Calculated properties

compound, system, functional, remark, result
tetragonal (P42/nmc) Hf0.5Zr0.5O2 with Gd on 12.5% of the cation sites and compensating vacancies on 3.12% of the O sites, "clamped to the polar phase's (111) plane at +2% biaxial strain, in its own lowest orientation, one quasi-random Hf14Zr14Gd4O62 cell", r²SCAN+rVV10, "the tetragonal cell is distorted, and is tetragonal only on average", mean net Bader charge of Gd 2.22 e; mean net Bader charge of Hf 2.72 e; mean net Bader charge of Zr 2.69 e; mean net Bader charge of O -1.37 e
adsorbed layer of H atoms on Co/Si-terminated CoSi(100), simulation cell of 1.17 nm² in the surface plane, r²SCAN+rVV10//rev-vdW-DF2, not checked against measurements; lies above a mixture of thinner and denser layers in rev-vdW-DF2; the slab's lower magnetic state isn't used, "mean formation energy per adsorbate at 2.6 per nm², against H2(g) -0.28 eV; mean formation energy per adsorbate at 5.1 per nm², against H2(g) -0.30 eV"
pristine Al–O bond near the a-Al2O3/bixbyite In2O3(001) interface, "2.8 Å into the amorphous Al2O3 from interface 1, total charge 0, reaction: Al-O + H2 → Al-H + H-O", r²SCAN, one path at one site in one model; the bonds that change differ from those named; only H's modes are counted; not checked against measurements, "ZPE correction to Ea,fwd with ordinary hydrogen (protium) -0.078 eV; zero-point energy correction to the forward activation energy, with deuterium -0.055 eV; ZPVE correction to the reverse reaction barrier with H -0.151 eV; ΔZPE of the reverse barrier with deuterium -0.106 eV; zero-point energy correction to the reaction energy, with hydrogen 0.073 eV; change in reaction energy due to zero-point energy, deuterated 0.052 eV"
Y-substituted Pbca ZrO2 (6.25% of cation sites) carrying both compensating (1.56%) and uncompensated (1.56%) vacancies on the O sublattice, "fully relaxed Zr30Y2O62 supercell, one special quasi-random structure", r²SCAN+rVV10, -, average volume per cation 33.91 Å^3